1. Nb₅MoTe₄ (space group Cmmm): r2SCAN+rVV10 enthalpy of formation -0.4 eV per atom